Calculated properties

GeSnSi<sub>4</sub>N<sub>8</sub> (Pm, No. 6) | GGA-PBEsol | mixing enthalpy with respect to Pm GeSi<sub>5</sub>N<sub>8</sub> and Pm GeSn<sub>5</sub>N<sub>8</sub>: 62.02 meV/atom